Calculated properties

* Cd2Mg2S3Se in Pmm2, orthorhombic, at a pressure of 1 GPa: CHGNet 0.3.0+D3(BJ) (machine-learned potential) volume 24 Å3/atom
* GaAl2N3 in P4/nmm, tetragonal, +2.4% isotropic strain within the (110) plane: PET-OMat-S+D3(BJ) (machine-learned potential) volume 9 Å3/atom
* In4AuSb5 in Imm2: BEEF-vdW volume 36 Å3/atom
* CaScGe2 in Amm2, orthorhombic: AM05 volume 21 Å3/atom